Calculated properties

PbFCl-type ClGdO, (100) facet, thickness t = 3.9 Å by PBEsol => mean distance to the nearest neighbour 2.396 Å, distance between the film's outermost nuclei 2.968 Å, shortest distance between two atoms 2.173 Å